| Formula | Case | Functional | Remark | Net spin on the atom (in its Voronoi cell) [electrons] | Net s spin on the atom (in its PAW sphere) [electrons] | Net p spin on the atom (in its PAW sphere) [electrons] |
|---|---|---|---|---|---|---|
| monoclinic hafnium oxide | S(O)-F(O), charge 0, spin 1/2, on the O site with 3 Hf at a mean 2.08 Å and the O site with 3 Hf at a mean 2.08 Å, about C1 symmetry, nucleus: F with 3 Hf at 2.14 to 2.30 Å, part of the defect, 2.3 Å from the atom with the most spin | DFT-HSE06 | this charge is never the stable one | 0.048 | 0.001 | 0.004 |